DFT results

- La$_{14}$YAl (#123), neutral missing lanthanum atom (site 3 of 5), 32 atoms per supercell: DFT (PBEsol) electronic DOS in a window of about ±0.4 eV centered on the Fermi energy 1.500 states/eV per atom
- Ir$_{6}$Cu$_{6}$Al$_{11}$Ga (#1), middle dopant–dopant configuration: SOGGA electronic DOS in a window of about ±0.4 eV centered on the Fermi energy 0.096 states/eV per atom
- CaNi$_{3}$O$_{4}$ (#223): SG4 electronic DOS in a window of about ±0.4 eV centered on the Fermi energy 0.376 states/eV per atom
- Hf$_{4}$W$_{2}$Al$_{5}$Sn (#8), two dopants in close proximity: r2SCAN meta-GGA electronic DOS in a window of about ±0.4 eV centered on the Fermi energy 0.539 states/eV per atom, binding energy E$_{b}$ of the defect pair (negative for attraction) 0.214 eV
- SrAu$_{3}$Ge (#12), neutral missing germanium atom, 30 atoms per supercell: HSE06 hybrid DFT electronic DOS in a window of about ±0.4 eV centered on the Fermi energy 0.308 states/eV per atom
- RaMn$_{2}$Bi$_{2}$ (#139), neutral missing radium atom, 25 atoms per supercell: DFT (PBEsol) electronic DOS in a window of about ±0.4 eV centered on the Fermi energy 0.475 states/eV per atom, total spin magnetic moment of the cell 0.000 μ_B, maximum atom-resolved spin moment 3.836 μ_B
- V$_{10}$Si$_{6}$C (#162): r2SCAN+SOC electronic DOS in a window of about ±0.4 eV centered on the Fermi energy 0.657 states/eV per atom
- Ti$_{3}$FeIr$_{2}$ (#123): DFT-LDA electronic DOS in a window of about ±0.4 eV centered on the Fermi energy 0.865 states/eV per atom